Simulation summary

With DFT (r2SCAN), we obtain for orthorhombic La2CuGe3 (Pmm2, No. 25) a formation energy of -0.8 eV per atom.
With DFT (r2SCAN), we obtain for La3Cu2Ga4 (C2/m) a formation energy of -0.6 eV per atom.